{"compound": "amorphous In-Ga-Zn oxide (In:Ga:Zn = 2:1:1)", "system": "In atom (bonded to 6 O; 3.48 Å from the defect) at interstitial H (charge -1; as H on metal; nearest metals Zn at 1.7 Å, In at 2.0 Å, Ga at 2.7 Å, In at 3.2 Å and In at 3.3 Å)", "method": "r²SCAN", "remark": "not checked against measurements; a learned potential made the glass; usually not the lowest form at this charge; without the cell's charged background, about 0.2 eV higher per unit of positive charge; with the core hole its sign may differ", "initial-state In 1s binding-energy shift (relative to its element's mean in the defect-free film) [eV]": -0.16, "initial-state In 1s binding-energy shift (relative to the same atom without the defect) [eV]": -0.11}
{"compound": "fragmentation of CuS into copper and sulfur atoms in the vapor phase", "method": "ωB97M-V//ωB97X-D3(BJ)", "remark": "not checked against measurements", "bond dissociation energy at 0 K [eV]": 2.96}
{"compound": "a regular Ga-O bond near the interface of amorphous Al2O3 on amorphous InGa3Zn2O8", "system": "0.9 Å into the amorphous InGa3Zn2O8 from interface 2, total charge 0, reaction: Ga-O + H2O → Ga-OH + H-O", "method": "HSE06", "remark": "one path at one site in one model; the reactants have a lower arrangement; not checked against measurements", "energy of the initial state relative to the neutral site alone and H2O in the gas [eV]": 0.99}
{"compound": "free-standing HfO2 slab (parent phase: tetragonal P42/nmc, orientation: (101), cation layers: 6)", "system": "orientation given for a 3.6 × 3.6 × 5.2 Å bulk cell, uncapped, aluminum doping in the second cation plane, 2 Al in place of Hf with 1 oxygen vacancy per 45 Å² cell", "method": "PBEsol on r2SCAN+rVV10 geometries", "remark": "the same calculation in r2SCAN+rVV10 missed its lab check; the doped film is only metastable; the doped film is only metastable with the dopants in the middle", "segregation energy from the film's middle (negative if favorable) [eV per Al]": -0.514}
{"compound": "gaseous Rh(OH)2", "system": "name: dihydroxorhodium", "method": "r2SCAN-D4//ωB97X-D3(BJ)", "remark": "not checked against measurements", "vertical ionization energy [eV]": 9.00, "vertical electron affinity [eV]": 1.77, "adiabatic electron affinity [eV]": 1.95, "anion vertical detachment energy [eV]": 2.09}
{"compound": "wurtzite aluminium nitride", "space_group": "No. 186", "system": "aluminum interstitial, q = +2, S = 1/2, approximately C_3v symmetry", "method": "PBEsol on HSE06 geometries", "remark": "this charge is never the stable one", "net spin on all the Al atoms [electrons]": 0.59, "net spin on all the N atoms [electrons]": 0.41}
{"compound": "vacuum-separated Hf0.5Zr0.5O2 (001) slab containing 4 cation planes and constructed from the non-centrosymmetric orthorhombic structure (space group Pca2_1)", "system": "c-axis polarization, plane-by-plane Hf/Zr alternation, 1 extra F⁻ on the + surface and as many F in place of O on the − surface per 26 Å² cell", "method": "PBEsol on r2SCAN+rVV10 geometries", "remark": "not checked against measurements", "surface energy (mean of both faces, relative to the crystal and free HF and H2O at 0 K) [J/m²]": 1.02, "energy relative to the bulk monoclinic (P21/c) phase and free HF and H2O at 0 K [meV per cation]": 475.0, "energy of the crystal that it was cut from relative to the bulk monoclinic (P21/c) phase [meV per cation]": 55.8, "vacuum level at the polarization's positive face minus that at its negative face [eV]": -0.95}
{"compound": "TiN (100), bare", "system": "reaction SiMe2(NMe2)2 → SiMe2(NMe2)* + NMe2* (SiMe2(NMe2)2 = bis(dimethylamino)dimethylsilane), 1.16 nm² supercell", "method": "r2SCAN+rVV10", "Si-N distance at the transition state (a bond that the reaction breaks) [Å]": 2.28, "lower bound on the transition state's imaginary frequency [cm-1]": 89, "zero-point correction to the transition-state energy (relative to the separated reactants) [eV]": 0.08}
{"compound": "polar o-ZrO2 co-doped on the cation sublattice with La (3.12%) and Nb (3.12%)", "system": "zero pressure, single Zr30LaNbO64 SQS realization, uniform (no nucleation or domain walls) switching through the tetragonal phase", "method": "LDA", "remark": "not checked against measurements", "switching barrier [meV per formula unit]": 33.2, "energy of the reversed state relative to the start, with the dopants left in place [meV per formula unit]": -4.0, "spontaneous polarization (half the charge switched along c) [μC/cm²]": 55.5}
{"compound": "body-centered cubic molybdenum", "method": "r²SCAN", "lattice constant a [Å]": 3.1508, "observed": "a = 3.14 Å (bcc, 293 K)"}
{"compound": "CdTe (cadmium(II) telluride)", "space_group": "No. 216", "system": "antiphase boundary with (110) as its boundary plane, sheared in-plane away from the ideal structure, repeat length 30 Å", "method": "TASK on r2SCAN geometries", "remark": "not checked against measurements", "calculated band gap without the fault [eV]": 1.985}
{"compound": "free-standing HfO2 slab (parent phase: tetragonal P42/nmc, orientation: (100), cation layers: 8)", "system": "indexed in a 3.6 × 3.6 × 5.2 Å basis, double-sided H2O adsorption, 4 per side per 37 Å² cell", "method": "one-shot HSE06 on r2SCAN+rVV10 orbitals and geometries", "remark": "not checked against measurements; it may have no barrier to the lower form; some molecules are loosely bound and turn easily; sensitive to the arrangement of H; only metastable; the k-mesh can miss a band edge", "ionisation energy (face with the higher vacuum level) [eV]": 8.00, "ionisation energy (face with the lower vacuum level) [eV]": 7.42, "electron affinity (face with the higher vacuum level) [eV]": 1.88, "electron affinity (face with the lower vacuum level) [eV]": 1.29, "calculated band gap (counting any surface states) [eV]": 6.12}